First-principles data

an Al vacancy with added H near the interface of amorphous Al2O3 on amorphous InGaZnO4, 1.8 Å into the amorphous Al2O3 from interface 1 by r2SCAN (remark: one site in one model; a metastable level in HSE06; the glass itself may hold the carrier; the passivant doesn't stay bonded at the defect; its depth differs with its charge; the same calculation in HSE06 missed its lab check) -> (0/-1) charge transition level above the VBM of amorphous InGaZnO₄ 0.50 eV